When C12H13IN2O4 (P21) is calculated with r2SCAN+rVV10, the density of states effective mass for electrons is 7.2 m_0, the N_c at room temperature is 4.8e+20 cm⁻³, the CB1–CB2 separation is 0.00 eV, the hole effective mass m_p* is 3.2 m_0, the density of states effective mass of holes is 5.8 m_0 and the effective density of states at the valence band edge at room temperature is 3.5e+20 cm⁻³. We ran r2SCAN+rVV10 on P1 Si1 Te2 Th4 (P2/m) and found that its V_zz at the Si nucleus is 0.81 ×10²¹ V/m², its η_Q(Si) is 0.13, its V_zz at the P nucleus is 0.89 ×10²¹ V/m² and its η_Q(P) is 0.41. When copper(I) perrhenate (I41cd) is calculated with HSE06, the calculated minimum direct band gap is 2.67 eV, the calculated energy gap including spin-orbit interaction is 2.59 eV and the calculated E_g^dir (with SOC) is 2.59 eV. When the Sc-Mg-Ga compound Sc6Mg5Ga (Cmmm) is calculated with r²SCAN, the average QTAIM atomic volume of Sc is 16.9 Å3, the average QTAIM atomic volume of Mg is 23.4 Å3 and the average QTAIM atomic volume of Ga is 39.1 Å3.